First-principles data

precursor complex in the gas-phase ligand metathesis of ScCl$_{3}$ with SiF$_{4}$ giving ScCl$_{2}$F and SiClF$_{3}$, 2S+1 = 1
functional: ωB97X-D3(BJ)
Sc-Cl distance (bond that the reaction breaks): 2.29 Å
Sc-Cl Mayer bond order (bond that the reaction breaks): 1.01
Si-F distance (bond that the reaction breaks): 1.62 Å
Si-F Mayer bond order (bond that the reaction breaks): 0.94
Sc-F distance (bond that the reaction forms): 2.21 Å
Sc-F Mayer bond order (bond that the reaction forms): 0.17